First-principles data

InAl6PAs6 (No. 44) | PET-MAD-S 1.6 (machine-learned potential) | Voigt–Reuss–Hill shear modulus 38.58 GPa | isotropic Young's modulus in the Voigt–Reuss–Hill (VRH) scheme 97.22 GPa | Poisson's ratio (Hill) 0.260 | theoretical Vickers hardness (Hv, empirical model) 5.825 GPa | longitudinal wave speed cL in a polycrystal 5.553 km s⁻¹ | transverse acoustic velocity vT in polycrystalline form 3.162 km s⁻¹
Ni3Cd3S4 (Pm) | PET-OMat-S (machine-learned potential) | lowest ω_opt(Γ) (< 0 if imaginary) 30.88 cm-1
Pd3Cu3Sn2 (No. 160) | DFT (PBE) | formation energy per atom -0.26 eV atom⁻¹
FeCoNi2 (No. 25), +1.2% biaxial strain in the (100) plane | DFT (PBEsol) | mean density of states in a window of roughly ±0.4 eV centred on EF 0.849 states/eV per atom | degree of spin polarisation around EF -48.56 % | max. atomic spin moment ms 2.749 μ_B | strain energy 2.411 meV per atom | average of the two in-plane principal stresses (tension taken as positive) 3.038 GPa
B2 TiFe | DFT (PBEsol) | mean density of states in a window of roughly ±0.2 eV centred on EF 0.289 states/eV per atom | mean Fermi velocity ⟨vF⟩ 4.627 10⁵ m/s
ordered Sn0.2Si0.8C (No. 160), +1.2% biaxial strain in the (10-10) plane | GFN1-xTB (tight binding) | strain energy 4.471 meV per atom | average of the two in-plane principal stresses (tension taken as positive) 5.032 GPa
TaWTe4 (No. 187) | r2SCAN+rVV10 | mean density of states in a window of roughly ±0.2 eV centred on EF 0.481 states/eV per atom
Cs3YbF6 (No. 225) | DFT (PBE) (remark: doubtful) | mean density of states in a window of roughly ±0.2 eV centred on EF 1.262 states/eV per atom
Hf3Zr4C2N5 (No. 107) | PET-MAD-S 1.6 (machine-learned potential) | lowest ω_opt(Γ) (< 0 if imaginary) 61.74 cm-1
HfSi (Cmmm), on the lattice of TiSi | DFT (PBEsol) | transverse acoustic velocity vT in polycrystalline form 2.931 km s⁻¹ | Debye temperature from elastic constants 404.7 K
PbCr2GeO6 (No. 99), on the lattice of PbTi2GeO6 | LAK | magnetic moment 0.40 μB per atom
SnO2 (P3121) | DFT (PBE) (remark: without LO-TO splitting) | maximum zone-center phonon frequency (no LO-TO splitting) 720 cm-1; vs measured: SnO2 (rutile, P42/mnm): highest zone-centre phonon 777 cm⁻¹ (single crystal, B2g mode)
ordered Hf0.25Ti0.75O2 (No. 21) | DFT (PBE) | atomic volume 12.3 Å³/atom
Ta2NbN3 (P63/mmc) | PW91 (remark: doubtful: it includes the strain energy of another functional's geometry) | formation energy per atom -1.00 eV atom⁻¹
TiBiFe2O6 (No. 146) | MACE-MPA-0 (machine-learned potential) | atomic volume 12.2 Å³/atom
Rb3FeSi2O7 (No. 15) | PBE+U | max. atomic spin moment ms 4.240 μ_B